A Zn atom (bonded to 4 O at 1.82 to 2.04 Å) in amorphous InGaZnO4 with a low mass density of 4.75 g cm⁻³ (pristine structure from quench run 5) was studied in LAK on r2SCAN geometries (remark: such values missed their lab check; a learned potential made the glass), where its quadrupole coupling C_Q of ⁶⁷Zn equals -29.3 MHz.